When C at the Σ5 symmetric tilt GB in bcc Mo with boundary plane (210) and tilt axis [001] (solute in interstitial positions, 1.13 per nm² of boundary area) is calculated with r2SCAN + Landauer transport (remark: this method missed its lab check on pure metals' clean boundaries; may not be converged), the specific resistance added to the clean boundary's is -0.010 fΩ m², the specific resistance is 0.936 fΩ m², the mean electron reflection probability is 53.1 % and the Landauer conductance per area is 0.5678 ×10¹⁵ S/m².
We ran r2SCAN + Landauer transport on sulfur at the Σ13 (320) symmetric tilt boundary about the [001] axis in fcc copper (Cu-site substitution, solute areal density 4.34 nm⁻²) (remark: this method missed its lab check on pure metals' clean boundaries; the solute changed the boundary's structure; may not be converged) and found that its specific resistance added to the clean boundary's is 0.589 fΩ m², its specific resistance is 0.706 fΩ m², its mean electron reflection probability is 45.1 % and its Landauer conductance per area is 0.6396 ×10¹⁵ S/m².
We ran r2SCAN + Landauer transport on N at the (11-22)[1-100] symmetric tilt grain boundary in hcp Ru (interstitial, 1.06 solute atoms per nm²) (remark: this method missed its lab check on pure metals' clean boundaries; may not be converged) and found that its specific resistance added to the clean boundary's is 0.048 fΩ m², its specific resistance is 0.440 fΩ m², its mean electron reflection probability is 42.5 % and its Landauer conductance per area is 0.9661 ×10¹⁵ S/m².